optB88-vdW//rev-vdW-DF2 gives CHCH(O)CHC adsorbed on Ru(0001) (remark: the same calculation in rev-vdW-DF2 missed its lab check) a formation energy (against CH4(g), H2O(g) and H2(g)) of 4.28 eV. r²SCAN+rVV10//rev-vdW-DF2 gives B2 adsorbed on Mo(110) (remark: the same calculation in rev-vdW-DF2 missed its lab check) a formation energy (against BH3(g) and H2(g)) of -2.36 eV.